First-principles data

[HSE06 hybrid DFT] tetragonal PdRh₄V₅ in P4/mmm, No. 123, titanium-on-vanadium substitution (site 1 of 3), 10% Ti-doped (remark: doubtful: the k-mesh, or the interpolation on it, may be too coarse): density of electronic states g(E) within roughly 0.4 eV on either side of the Fermi level = 0.795 states/eV per atom